Simulation summary

alpha-quartz SiO2 in P3221, substitutional S impurity at the O site, charge +1, spin 1/2, about C1 symmetry, nucleus: O with 2 Si at 1.62 Å, 2.93 Å from the atom with the most spin by r²SCAN on HSE06 geometries (remark: in a test radical the isotropic part was over 25% off the all-electron value) → ¹⁷O hyperfine coupling (A_xx + A_yy + A_zz)/3 -11.3 MHz, b(¹⁷O) in A∥ = a + 2b -4.82 MHz
monoclinic HfO2, interstitial W atom, charge +1, spin 1/2, about C1 symmetry, nucleus: O with 4 Hf at 2.15 to 2.42 Å and 1 W at 2.20 Å, 2.2 Å from the atom with the most spin by r²SCAN on HSE06 geometries (remark: in a test radical the isotropic part was over 25% off the all-electron value) → ¹⁷O hyperfine coupling (A_xx + A_yy + A_zz)/3 -8.67 MHz, b(¹⁷O) in A∥ = a + 2b -3.19 MHz